DFT results

crystal, case, functional, remark, binding energy (positive if bound) relative to a free H atom (charge 0 before and after) [eV], binding energy (positive if bound) relative to a free H atom (Fermi level at the VBM of 4H-SiC) [eV], binding energy (positive if bound) relative to a free H atom (Fermi level at mid-gap of 4H-SiC) [eV]
C_Si + H near the 4H-SiC/SiO2 interface (polar faces), "3.8 Å into the 4H-SiC from interface 2, the C face, (000-1), of 4H-SiC against SiO2", HSE06, one site in one model; the passivant doesn't stay bonded at the defect; not checked against measurements, 1.88, 3.30, 1.88